Simulation summary

Compound	Method	Remark	Result
cubic CdS(110) covered by RuAl(110)	r²SCAN+rVV10 with HSE06 band edges	this method failed a lab check: a barrier's change between two metals on one substrate	n-type barrier height -0.0411 eV; p-type barrier height 2.15 eV
Tl contact to Si(100)	DFT-r2SCAN	-	interface energy 0.921 J/m2